Calculated properties

Task: estimate the r2SCAN+rVV10 result for UO2(OH) [Pna21].
Answer: magnetic moment 0.00 μ_B/atom

Q: What does r2SCAN give for NiPtTe2 [R-3m]?
A: The ΔH_f is -0.25 eV atom⁻¹.

Q: What does r2SCAN+rVV10 give for MnRhBi2 [P-3m1]?
A: The ρ_calc is 10.71 g/cc, the energy of cohesion is 3.77 eV atom⁻¹ and the DOS at E_F is 0.391 per eV per atom.

Q: What does r2SCAN+U give for TlNiF4 [I41/a]?
A: The calculated energy gap is 1.25 eV.